B2H6 adsorption on OH- and H-covered Ge(100)-2×1, one OH and one H per dimer, all OH on the same side of the row, 0.78 intact molecules per nm² by r²SCAN+rVV10 → adsorption-induced deformation energy of the surface 0.03 eV, ΔE_def of the adsorbate 0.01 eV, interaction energy (E_int) of the distorted fragments, adsorbate and surface -0.35 eV, non-local van der Waals contribution to the adsorption energy -0.18 eV
Ta(NtBu)(NEt2)3 adsorbed on bare Al(111), coverage 0.69 per nm², intact by r²SCAN+rVV10 (remark: partly dissociated, with a bond stretched by over 18%) → adsorption-induced deformation energy of the surface 0.70 eV, ΔE_def of the adsorbate 4.13 eV, interaction energy (E_int) of the distorted fragments, adsorbate and surface -5.87 eV, non-local van der Waals contribution to the adsorption energy -1.22 eV
acetylacetone (enol) adsorbed on hydroxylated monoclinic ZrO2(-111), with 2.3 terminal OH, 2.3 bridging OH and 2.3 H2O per nm², coverage 0.75 per nm², intact by r²SCAN+rVV10 (remark: at best metastable, as a reacted form is lower in r2SCAN+rVV10) → adsorption-induced deformation energy of the surface 0.24 eV, ΔE_def of the adsorbate 0.13 eV, interaction energy (E_int) of the distorted fragments, adsorbate and surface -1.62 eV, non-local van der Waals contribution to the adsorption energy -0.43 eV
GaMe3 adsorbed on Si(111), with one F on each top Si atom, 0.87 intact molecules per nm² by r²SCAN+rVV10 (remark: an idealized termination) → adsorption-induced deformation energy of the surface 0.00 eV, ΔE_def of the adsorbate 0.00 eV, interaction energy (E_int) of the distorted fragments, adsorbate and surface -0.34 eV, non-local van der Waals contribution to the adsorption energy -0.23 eV